First-principles data

When orthorhombic Rh$_2$PtAl (Cmmm) is calculated with r2SCAN meta-GGA, the unscreened Drude ħω_p is 6.86 eV, the lowest bare plasma energy over all polarisations is 6.04 eV, the localized surface plasmon resonance quality factor −ε$_1$/ε$_2$ at 633 nm is 0.63, the opaque-surface solar absorptance α$_{sol}$ is 29 %, the visible transmittance T$_{vis}$ at a film thickness of 10 nm is 22 % and the hyperbolic bandwidth is 0.00 eV.